Calculated properties

Task: estimate the DFT-PBEsol result for the band of the symmetric C-H stretch of CH3 bonded to three Ru (one mode per cell) at the reacting site after the step NMe2* → NMe* + CH3* (earlier: NMe2 is adsorbed alone) on bare Ru(0001) (1.0 nm² cell) (remark: not checked against measurements; the product may have lower forms).
Answer: infrared band strength per cell for out-of-plane polarisation 0.0 km/mol

Task: estimate the rev-vdW-DF2 result for the band of the O-H stretch of weakly hydrogen-bonded OH bonded to Ga and In (one mode per cell) at the reacting site before the step O-H* + O-Si(SiCl3)Cl2* → (O)2Si(SiCl3)Cl* + HCl (earlier: Si2Cl6 binds at O-H and loses Cl as HCl; SiCl3 = trichlorosilyl) on a-InGaZnO4 with 6.9 surface OH sites per nm² (1.2 nm² cell) (remark: not checked against measurements; one small patch, and a learned potential made the glass).
Answer: infrared band strength per cell for out-of-plane polarisation 47 km/mol

Task: estimate the DFT-PBEsol result for the band of the bend of CH bonded to three Si (mixed with the scissor of AsH2 bonded to Si; 3 modes per cell) at the reacting site after the step AsH3(g) → AsH2* + H* (at the two atoms of one dimer (bare Si and bare C)) on clean Si(001)-2×1 (2.4 nm² cell) (remark: not checked against measurements; the product may have lower forms; rough, from few k-points).
Answer: IR intensity per cell summed over both in-plane directions 84 km/mol

Task: estimate the r2SCAN+rVV10 result for the band of the C-H stretch of CH2 bonded to C and N (the 3rd highest in wavenumber of 3 such; one mode per cell) at the reacting site after the step O-H* + SiMe3(NC4H8) → O-SiMe2(NC4H8)* + CH4 on a-SiO2 with 4.1 surface OH sites per nm² (1.5 nm² cell) (remark: not checked against measurements; one small patch, and a learned potential made the glass; the product may have lower forms).
Answer: infrared band strength per cell for out-of-plane polarisation 21 km/mol

Task: estimate the DFT-PBEsol result for the band of the bend of OH bonded to two Al (the 4th highest in wavenumber of 4 such; one mode per cell) at the reacting site before the step Ru(chd)(CO)3 → Ru(chd)(CO)2* + CO (chd = 1,3-cyclohexadiene) on hydroxylated α-Al2O3(0001), with 15.3 bridging OH per nm² (1.4 nm² cell) (remark: not checked against measurements; less sure, as it couples to atoms that were held; rough, from few k-points).
Answer: IR intensity per cell summed over both in-plane directions 710 km/mol

Task: estimate the r2SCAN+rVV10 result for the band of the symmetric C-H stretch of CH3 bonded to C (2 modes per cell) at the reacting site after the step O-H* + GaEt3 → O-GaEt2* + C2H6 on hydroxylated m-HfO2(-111) surface (OH coverage: 2.3 nm⁻² terminal, 2.3 nm⁻² bridging) (1.3 nm² cell) (remark: not checked against measurements; the product may have lower forms).
Answer: infrared band strength per cell for out-of-plane polarisation 27 km/mol

Q: What does r2SCAN+rVV10 give for the band of the Si-N stretch of NH2 bonded to Si (mixed with the motion of the slab's own bonds; one mode per cell) at the reacting site before the step N-H* + SiHCl3 → N-SiHCl2* + HCl on β-Si3N4(0001) with surface densities of 6.0 nm⁻² for NH2 and 6.0 nm⁻² for NH (1.5 nm² cell) (remark: not checked against measurements)?
A: The infrared band strength per cell for out-of-plane polarisation is 21 km/mol.

Task: estimate the HSE06-D3(BJ) result for the band of the Al-N stretch of NH2 bonded to Al (the higher in wavenumber of 2 such; one mode per cell) at the reacting site before the step N-H* + HfCl4 → N-HfCl3* + HCl on AlN(10-10) passivated with one NH2 group on every outermost Al and one H atom on every outermost N (0.9 nm² cell) (remark: not checked against measurements; this method's intensities are noisy here, and weak ones by twofold or more; less sure, as it couples to atoms that were held).
Answer: infrared band strength per cell for out-of-plane polarisation 120 km/mol